{"compound": "B1 lead sulfide", "system": "germanium-for-sulfur substitution, μ_i = μ_i(pure element) for every species", "method": "r²SCAN+rVV10 with HSE06 band edges", "remark": "a lower state may be missing; not checked against measurements", "formation energy with the Fermi level at midgap [eV]": 2.89, "ground-state defect charge for E_F − E_V = E_g/2 [e]": -2}
{"compound": "gas-phase dissociation BMe2(Me-amd) → BMe(Me-amd) + CH3", "system": "Me-amd: N,N'-dimethylacetamidinato", "method": "ωB97M-V//ωB97X-D3(BJ)", "remark": "not checked against measurements", "bond cleavage energy at 0 K [eV]": 3.44}
{"compound": "amorphous mixed oxide of indium, gallium and zinc in the atomic proportions 1:4:1", "system": "O atom (neighbours Ga at 1.86 Å (which has 4 O), Ga at 1.87 Å (4 O), Zn at 2.32 Å (5 O), In at 2.42 Å (4 O); 3.23 Å from the defect) at an O vacancy (charge 0; the missing O was bonded to 1 In and 1 Ga; nearest metals Ga at 1.6 Å, In at 1.7 Å, Ga at 2.8 Å, Zn at 3.0 Å and Ga at 3.7 Å)", "method": "r²SCAN with a full core hole", "remark": "such values missed their lab check; a learned potential made the glass", "defect-induced shift of the same atom's O K-edge onset [eV]": -0.35, "O K-edge XAS centroid shift vs. the same atom in the defect-free structure [eV]": 0.05}
{"compound": "hydroxylated m-HfO2(-111) slab with 2.3 singly coordinated and 2.3 bridge-bonded OH groups per nm² of surface", "system": "C atom (in C4H12N2Sn; bonded to 3 H and N; one of 4 alike) of the adsorbed product of the step O-H* + O-Sn(NMe2)3* → (O)2Sn(NMe2)2* + HNMe2 (earlier: Sn(NMe2)4 binds at O-H and loses NMe2 as HNMe2), at a coverage of 0.76/nm²", "method": "r²SCAN on r²SCAN+rVV10 geometries", "remark": "the product may have lower forms", "Bader effective charge of carbon in the ground state [e]": 0.28, "q_Bader(C) with the core hole (hole charge included) [e]": -0.81, "Bader electron gain ΔN of the adsorbate in response to core ionization (overestimates the transferred charge)": 0.18, "CLS_max − CLS_min for C 1s over like atoms (initial state) [eV]": 0.35}
{"compound": "wurtzite AlN", "space_group": "P63mc", "system": "Ga on Al's site next to interstitial N, charge -3", "method": "r2SCAN", "Bader charge on a single N atom at 1.4 Å from the defect centre [e]": -2.39, "mean QTAIM charge q(N) of 2 atoms 1.7 Å from the centre of the defect [e]": -2.17, "mean QTAIM charge q(Al) of 4 atoms 2.1 Å from the centre of the defect [e]": 2.43, "Bader charge on a single N atom at 2.7 Å from the defect centre [e]": -2.41, "Bader charge on a single N atom at 2.9 Å from the defect centre [e]": -2.38, "mean QTAIM charge q(N) of 2 atoms 3.0 Å from the centre of the defect [e]": -2.24}
{"compound": "underdense amorphous InGaZnO4 of density 4.75 g/cm³", "system": "interstitial H (charge 0; as H on metal; nearest metals Zn at 1.6 Å, In at 2.1 Å, Zn at 3.2 Å, In at 3.5 Å and Ga at 3.6 Å)", "method": "HSE06", "remark": "not checked against measurements; a learned potential made the glass; the structure isn't a minimum in HSE06", "E(q) − ½[E(q−1) + E(q+1)], positive when this form is never stable, hydride only at -1 [eV]": 2.23}
{"compound": "amorphous oxide of In and Ga in the atomic ratio 1:5", "system": "O atom (bonded to 1 In and 2 Ga; 2.60 Å from the defect) at interstitial H (charge -1; as H on metal; nearest metals Ga at 1.5 Å, In at 2.3 Å, Ga at 2.3 Å, Ga at 3.5 Å and Ga at 3.5 Å)", "method": "r2SCAN", "remark": "such values missed their lab check; a learned potential made the glass; usually not the lowest form at this charge; includes a lasting rearrangement of the glass", "¹⁷O NMR quadrupolar coupling parameter C_Q [MHz]": 5.45, "η (EFG)": 0.11}
{"compound": "polar Pca2_1 Hf0.5Zr0.5O2(001) slab between the (110) faces of two tungsten electrodes shorted together", "system": "8 cation planes thick, ordered alloy, bcc W strained to fit the film, abrupt single-domain model, polarization counted from cubic fluorite, with V in place of all the outermost cations and 1/2 O added for each outermost cation at its top interface, at the top electrode", "method": "PBEsol on r²SCAN+rVV10 geometries", "remark": "the same calculation in r2SCAN+rVV10 missed its lab check; sensitive to spin; includes any change in the interface's bonding", "ferroelectric modulation of the electron barrier height (polarisation away from minus towards the electrode) [eV]": -0.44}
{"compound": "a regular Si-N bond near the interface of Si3N4 on Si(001)", "system": "1.7 Å into the amorphous Si3N4 from interface 2, total charge 0, reaction: among the atoms of Si-N + H2, a step that breaks H-H and forms Si-H and N-H", "method": "r2SCAN", "remark": "one path at one site in one model; not checked against measurements", "energy of the initial state with respect to the neutral site plus free H2 [eV]": 0.79, "energy change from the isolated neutral site and gaseous H2 to the final state [eV]": 2.08}
{"compound": "aluminum-doped c-ZnS (F-43m) (Al on 6.25% of Zn sites, 1.6×10²¹ Al atoms per cm³)", "system": "non-SOC calculation, ordered array of neutral impurities, host at its undoped r2SCAN lattice constants", "method": "r2SCAN", "remark": "not checked against measurements", "Fermi level relative to the conduction band minimum in the rigid-band model of the undoped host with the same number of electrons [eV]": 1.178, "rigid-band density of states at the Fermi level of the undoped host at the same electron concentration [per eV per cm³]": 8.2e+21}
{"compound": "HZO", "space_group": "Pc", "system": "aluminum-for-zirconium substitution, spin state with total moment 1 μB for defect charge 0 and 0 μB for defect charge -1", "method": "HISS", "remark": "the same atoms are lower as another defect; the host also self-traps holes; such barriers missed their lab check, and real ones can be far lower", "classical hole capture barrier at charge -1 from the configuration coordinate diagram [eV]": 0.00, "Marcus hole-capture barrier, q = -1 [eV]": 0.00}
{"compound": "AlClF2(a) → AlF2(a) + Cl(a) on RuAl(110)-Al/Ru", "method": "harmonic transition-state theory on rev-vdW-DF2", "remark": "this method missed its lab check on barriers", "log10 of the forward rate constant in s⁻¹ at 200 °C": 11.5, "log10 of the forward rate constant in s⁻¹ at 300 °C": 11.7, "log10 of the forward rate constant in s⁻¹ at 400 °C": 11.9, "log10(k_rev/s⁻¹) at 300 °C, per site at unit coverages": 11.5, "log10 of the reaction probability per incident gas molecule at 300 °C": 0.0}
{"compound": "Ge(100)-(2×1) with every dimer capped by one OH and one H, the OH groups aligned on one side of the row", "system": "N atom (in C4H12NSi; bonded to 2 C and Si; accepting an H bond from O) of the adsorbed product of the step O-H* + SiH2(NEt2)2 → O-SiH2(NEt2)* + HNEt2, at a coverage of 0.78/nm²", "method": "HSE06 ΔSCF on r²SCAN+rVV10 geometries", "remark": "not checked against measurements; the product may have lower forms", "N 1s XPS binding-energy shift relative to N bonded to 2 C and Si in gaseous bis(diethylamino)silane (BDEAS) [eV]": -0.26}
{"compound": "clean Si(001)-(2×1) with rebonded SB steps", "system": "reaction C2H2(g) → C2H2* (addition to dangling bonds; one C atom bonds to each site) at two neighbouring rebonded atoms at a step's foot (bare Si and bare Si), 4.73 nm² supercell", "method": "rev-vdW-DF2//r²SCAN+rVV10", "remark": "r2SCAN+rVV10 missed its lab check on barriers; a barrierless path may exist; a higher saddle may lie on the way; a lower path may exist; a structure isn't fully relaxed; its electronic state is in doubt; the saddle may be that of another motion; the steps were kept buckled, though a level form with spins is lower in some methods", "activation energy of the reverse reaction [eV]": 2.27}
{"compound": "isomerization of the cyclic adsorbate cyclo[CH(O)CHCHCHCHCH]* to ring-opened CHCHCHCHCHCHO* on Rh(100)", "method": "harmonic transition-state theory on rev-vdW-DF2", "remark": "this method missed its lab check on barriers", "log10 of the forward rate constant in s⁻¹ at 200 °C": 3.6, "log10 of the forward rate constant in s⁻¹ at 300 °C": 5.3, "log10 of the forward rate constant in s⁻¹ at 400 °C": 6.4, "log₁₀ of the backward rate constant k_b (s⁻¹) at 300 °C": 1.9}
{"compound": "CoCp(CO)2 adsorbed on hydroxylated wurtzite ZnO(10-10), with 3.0 terminal OH, 3.0 bridging OH and 3.0 H2O per nm²", "system": "undissociated, 0.75 molecules/nm²", "method": "r²SCAN+rVV10", "remark": "not checked against measurements", "electronic adsorption energy ΔE_ads, exothermic negative [eV]": -0.63}
{"compound": "hydroxylated α-Al2O3(0001), with 15.3 bridging OH per nm²", "system": "surface O atom (bonded to 2 Al, and to W of the adsorbate; level with the adsorbate-free surface's top heavy atom) beside the adsorbed product of the step O-H* + O-WCl4* → (O)2WCl3* + HCl (earlier: WCl5 binds at O-H and loses Cl as HCl), coverage 0.73 per nm²", "method": "PBEsol ΔSCF on r²SCAN+rVV10 geometries", "remark": "its lab check passed, but had no case like this; the product may have lower forms", "O 1s binding energy (referenced to the vacuum level of the adsorbate-free surface, calibrated to one measured line) [eV]": 534.40, "O 1s CLS relative to the substrate component [eV]": 0.06}
{"compound": "gaseous Ta(NMe2)", "system": "name: (dimethylamido)tantalum", "method": "G0W0@ωB97X-D3(BJ)//ωB97X-D3(BJ)", "remark": "not checked against measurements", "binding energy of the occupied level numbered 1 from the HOMO, degenerate sets counted once [eV]": 6.3, "binding energy of the occupied level numbered 2 from the HOMO, degenerate sets counted once [eV]": 6.5, "binding energy of the occupied level numbered 3 from the HOMO, degenerate sets counted once [eV]": 6.8, "binding energy of the occupied level numbered 4 from the HOMO, degenerate sets counted once [eV]": 7.3, "binding energy of the occupied level numbered 5 from the HOMO, degenerate sets counted once [eV]": 9.2, "binding energy of the occupied level numbered 6 from the HOMO, degenerate sets counted once [eV]": 12.0}
{"compound": "gas-phase protolysis MoHCp(CO)3 + N2H4 → Mo(NH2NH)Cp(CO)3 + H2", "method": "transition-state theory with Eckart tunneling on PBE0-D3(BJ)//ωB97X-D3(BJ)", "remark": "the same calculation in ωB97M-V missed its lab check on rates; part of the path wasn't followed, so the barrier may be higher", "log10 of the high-pressure-limit rate constant (cm³ molecule⁻¹ s⁻¹) at 100 °C": -47.2, "log10 of the high-pressure-limit rate constant (cm³ molecule⁻¹ s⁻¹) at 200 °C": -40.2, "log10 of the high-pressure-limit rate constant (cm³ molecule⁻¹ s⁻¹) at 300 °C": -35.6, "log10 of the high-pressure-limit rate constant (cm³ molecule⁻¹ s⁻¹) at 400 °C": -32.3}
{"compound": "4H-silicon carbide", "system": "vacancy–oxygen defect pair (V_Si–O_i), Si site with quasi-cubic stacking, spin magnetic moments of 1 μB in the -1 charge state and 0 μB in the -2 charge state, with the -1 state in a metastable atomic configuration", "method": "HSE06", "remark": "the same atoms are lower as another defect; such values missed their lab check", "energy released on relaxing charge state -1 from the equilibrium geometry of charge state -2 to its own [eV]": 0.40, "Huang–Rhys factor in charge state -1, starting from the geometry of charge state -2": 5.4, "energy of the effective phonon mode at charge -1, 1D configuration coordinate for the -1/-2 transition [meV]": 66, "energy released on relaxing charge state -2 from the equilibrium geometry of charge state -1 to its own [eV]": 0.39, "Huang–Rhys factor in charge state -2, starting from the geometry of charge state -1": 5.3, "energy of the effective phonon mode at charge -2, 1D configuration coordinate for the -1/-2 transition [meV]": 67}
{"compound": "Zn-Si co-doped h-BN-like AlN (16.7% Zn, 16.7% Si of cation sites), constrained to be planar", "system": "in-plane lattice fixed to that of wurtzite (0001) at 0% biaxial strain, one Al32Zn8Si8N48 special quasirandom structure", "method": "r²SCAN+rVV10", "average Bader charge of Al [e]": 2.52, "average Bader charge of Zn [e]": 1.14, "average Bader charge of Si [e]": 3.16, "average Bader charge of N [e]": -2.40}
{"compound": "LaF3(0001) facet", "system": "reaction La* + 3 F* + 3 iPrOH(g) → La vacancy + La(OiPr)3(g) + 3 HF(g) at a top La atom (originally bonded to 9 F), 1.33 nm² supercell", "method": "ωB97M-V//r²SCAN+rVV10", "remark": "r2SCAN+rVV10 missed its lab check on which materials etch", "energy change of the overall reaction per etched atom [eV]": 8.41}
{"compound": "niobium trialuminide", "space_group": "I4/mmm", "system": "germanium-for-aluminum substitution, most favorable crystallographically distinct site, rich conditions limited only by the pure elements or spontaneous vacancies, no other intermetallics or compounds included", "method": "r2SCAN", "remark": "not checked against measurements", "solution energy of Ge under Nb-rich conditions, relative to bulk Ge [eV]": -0.14, "solution energy of Ge under Al-rich conditions, relative to bulk Ge [eV]": 0.50}
{"compound": "the gas-phase protolysis BCl(OH)2 + H2O → B(OH)3 + HCl", "method": "r²SCAN-D4//ωB97X-D3(BJ)", "enthalpy of reaction at 298 K [kJ/mol]": -40.5}
{"compound": "an O vacancy near the interface of Al2O3 on As-terminated In0.5Ga0.5As(001)", "system": "5.2 Å into the amorphous Al2O3 from interface 1, the upper As-terminated (001) face of In0.5Ga0.5As against Al2O3, at a site bonded to 3 Al", "method": "TASK", "remark": "one site in one model; shallow levels aren't counted; a lower structure may be missing", "charge state with minimum formation energy at the In0.5Ga0.5As VBM [e]": 2}
{"compound": "W_3 on clean monoclinic ZrO2(-111)", "method": "r²SCAN+rVV10", "remark": "this method missed its lab check; reactions weren't searched for, so a lower one may exist", "relative energy of the surface-bond-cleaving geometry versus the lowest-lying intact geometry [eV]": -0.32}
{"compound": "As vacancy with added N near the Al2O3/As-terminated GaAs(001) interface", "system": "d = 0.7 Å into GaAs, interface 1: upper As-term. GaAs(001)/Al2O3", "method": "HISS", "remark": "one site in one model; the defect moves or rebonds away from this site; includes a wider rearrangement of the stack; not checked against measurements", "dissociation energy for release of a free N atom, defect charge q = +1 in both initial and final states [eV]": 6.48, "dissociation energy for release of a free N atom, defect charge q = 0 in both initial and final states [eV]": 6.60, "nitrogen binding energy referenced to the free atom (Fermi energy at the GaAs valence-band maximum, positive if favourable) [eV]": 6.48}
{"compound": "gaseous SeCl(NiPr2)", "system": "name: chloro(diisopropylamido)selenium", "method": "binary-encounter-Bethe (BEB) theory on G0W0 levels//ωB97X-D3(BJ)", "remark": "this method missed its lab check", "peak total electron-impact ionisation cross-section [Å²]": 27.8}
{"compound": "titanium-doped tetragonal-phase Hf0.25Zr0.75O2 (P42/nmc), doping level 6.25% of cation sites", "system": "zero stress, one Zr23Hf7Ti2O64 special quasirandom structure (SQS)", "method": "LDA", "remark": "the same calculation in r2SCAN+rVV10 missed its lab check", "total energy relative to the ferroelectric orthorhombic phase (Pca21) [meV per formula unit]": 20.6}
{"compound": "α-cristobalite SiO2(101) with a single-silanol density of 4.9 nm⁻²", "system": "reaction O-SnCl3* + NH3 → O-SnCl2(NH2)* + HCl (co-reactant's ligand exchange; following O-H* + SnCl4 → O-SnCl3* + HCl; the grafted Sn is bonded to one O of the surface), cell area 1.63 nm²", "method": "transition-state theory on r²SCAN+rVV10", "remark": "this method missed its lab check on barriers; a lower path may exist; the products lie above the transition state", "log10 of the barrier-crossing rate in s⁻¹ per vacant site from the gas phase at 400 °C and 1 Torr": 1.7, "log10 surface reaction rate constant (s⁻¹, from the adsorbed state, 100 °C)": -4.6, "log10 surface reaction rate constant (s⁻¹, from the adsorbed state, 200 °C)": -1.1, "log10 surface reaction rate constant (s⁻¹, from the adsorbed state, 300 °C)": 1.2, "log10 surface reaction rate constant (s⁻¹, from the adsorbed state, 400 °C)": 2.8}
{"compound": "aqueous conversion of [Hf(C2O4)(OH)(H2O)4]⁺ (pentagonal bipyramidal, singlet, ligand bound by 2 carboxyl O) to [Hf(C2O4)(OH)(H2O)5]⁺ (dodecahedral, singlet, ligand bound by 2 carboxyl O)", "system": "balanced by liquid water; ligand, in any protonation state: oxalate", "method": "r²SCAN-D4/SMD//B3LYP-D4 with no outer waters", "remark": "not checked against measurements", "standard Gibbs free energy change at 25 °C [kJ/mol]": 10.3}
{"compound": "clean Al(111)", "system": "reaction C5H5* → C5H4* + H* (ligand's decomposition on a metal; following CpH → C5H5* + H), 1.10 nm² supercell", "method": "RPBE//r²SCAN+rVV10", "remark": "not checked against measurements", "reaction energy ΔE [eV]": 0.99, "E_rxn to the product, at the best site located [eV]": 0.94}